monoclinic Mo1 Nb1 S6 V1 (Cm, no. 8), sheet, 1 ML; HSE06+D3(BJ); calculated bandgap energy 0.42 eV
tetragonal Al8 Ni7 Si1 (I4/mmm, no. 139), closely spaced dopants; DFT-LDA (remark: doubtful: it includes the strain energy of another functional's geometry); pair interaction energy E_int (negative values indicate attraction) 0.082 eV
lithium azide (LiN3) (C2/m, no. 12); r2SCAN meta-GGA; average volume per atom 10.7 Å³/atom
Cd4Zn2STe5 (P1), Al substituting for Zn (site 1 of 2), 1 in 6; r²SCAN+SOC (remark: doubtful: it includes the strain energy of another functional's geometry); ΔE_sub 1.06 eV
BaSrCoWO6 (F-43m), neutral Sr vacancy, 40-atom cell; N12 (remark: not the ground state); DOS near EF (about ±0.4 eV) 0.516 states/eV per atom; near-EF spin polarization -22.30 %; total spin magnetic moment of the cell 5.907 Bohr magnetons; largest atomic spin magnetic moment 1.361 Bohr magnetons
(100) orthorhombic Na1 O3 Os1 surface (Pnma, no. 62), 8.0 Å slab; r²SCAN+rVV10; work function 4.76 eV
Au5Cu6Zn (Immm), (001) surface, 5.9 Å film; HSE06 hybrid DFT (remark: doubtful); work function 4.84 eV
SnPtO4 (I41md), (110) surface, 9.3 Å film; HSE06 hybrid DFT; ⟨dNN⟩ 1.976 Å; z_max − z_min of the slab's atomic positions 8.984 Å; minimum nearest-neighbour distance 1.943 Å
Y3RuAu2 (P4/mmm); PET-OMat-S (machine-learned potential); bulk elastic modulus 91 GPa
tetragonal neptunium diarsenide (NpAs2) (P4/nmm, no. 129), (100) slab, 9.8 Å slab; DFT-LDA; DOS near EF (about ±0.2 eV) 2.809 states/eV per atom; near-EF spin polarization 86.41 %; largest atomic spin magnetic moment 3.381 Bohr magnetons
rhombohedral barium hydride nitride (Ba2NH) (R3m, no. 160), neutral vacancy on the Ba sublattice (site 1 of 2), 28-atom simulation cell, with respect to the elemental phases; MACE-MPA-0 (machine-learned potential); E_f 1.98 eV
(110) cubic Mn2 Sb1 Ti1 surface (Fm-3m, no. 225), 6.4 Å slab; PET-OMat-S (machine-learned potential); surface formation energy 1.58 J/m²
ScZrRuCo (F-43m); r²SCAN+rVV10; formation enthalpy -0.49 eV per atom
orthorhombic Co2 Hf5 Pt1 (Fmmm, no. 69), Pd replacing Pt, 1 out of 4; r²SCAN+SOC; DOS near EF (about ±0.4 eV) 0.971 states/eV per atom
Ru2As3P (Pm); r2SCAN meta-GGA; unit-cell parameter a 5.360 Å; b lattice parameter 2.973 Å; cell parameter along the c axis 6.130 Å
Nb3Ge2 (P4/mbm); HSE06 hybrid DFT; DOS near EF (about ±0.2 eV) 0.456 states/eV per atom
tetragonal Al3 La12 Mg1 (P4/mmm, no. 123), neutral vacancy on the La sublattice (site 4 of 5), 32-atom simulation cell; r2SCAN meta-GGA; average outward displacement of the defect's nearest neighbors -0.059 Å; largest displacement magnitude among host-lattice atoms 0.343 Å
hexagonal N1 Si3 Ta5 (P63/mcm, no. 193), neutral vacancy on the Ta sublattice (17-fold site), 36-atom simulation cell; r²SCAN+SOC; DOS near EF (about ±0.4 eV) 0.392 states/eV per atom
cubic Cu3 Mo1 Te4 (P-43m, no. 215), I replacing Te, 1 out of 16; r²SCAN+SOC (remark: doubtful: it includes the strain energy of another functional's geometry); ΔE_sub 0.75 eV
Be2CdSe3 (Fdd2), P substituting for Se (next to 3 Be and 1 Cd), 1 in 12; GGA-PBEsol; calculated max. energy gap near EF 2.112 eV; calculated E_LUMO − E_HOMO 0.000 eV
rhombohedral Be6 Ni1 Zn1 (R-3m, no. 166); r2SCAN meta-GGA; unit-cell parameter a 3.677 Å; cell parameter along the c axis 18.17 Å; density 4.171 g/cc; ⟨dNN⟩ 2.187 Å; minimum nearest-neighbour distance 2.158 Å
M-yttrium orthotantalate, Bi replacing Ta, 1 out of 4; GGA-PBEsol; calculated E_LUMO − E_HOMO 2.060 eV
triclinic Nb3 P4 Ta1 (P1, no. 1); r2SCAN meta-GGA; unit-cell parameter a 4.716 Å; b lattice parameter 6.188 Å; cell parameter along the c axis 9.433 Å
MgZr2Pt (P4mm), (110) surface, 9.4 Å film; r²SCAN+SOC; work function 3.84 eV